Computed values

compound	symmetry	functional	N(E) within ~0.4 eV of EF [states/eV per atom]	highest Γ-point phonon frequency of the simulation cell [cm⁻¹]
hexagonal Ta1 Te1	P-6m2, hexagonal	r2SCAN	0.647	201.3